1. ordered PbZr0.5Ti0.5O3 (Fm-3m): GGA-PBEsol (remark: doubtful) electron band mass 0.71 mₑ
2. Sr2ZrSnO6 (P4/m), biaxial ε∥ = +2%, (001) plane: AM05 electron band mass 0.43 mₑ
3. SnCdSe2, isolated sheet: vdW-DF-cx electron band mass 0.33 mₑ
4. ZrPtS4 (P2/m): LAK electron band mass 0.46 mₑ